When Zn at the Σ3 (111)[1-10] symmetric tilt grain boundary in bcc Mo (substituting on the most open Mo site, one solute atom per 0.69 nm²) is calculated with DFT-r2SCAN (remark: this method missed its lab check), the energy of the segregated solute minus that of the solute on a substitutional site in bulk Mo is -0.50 eV.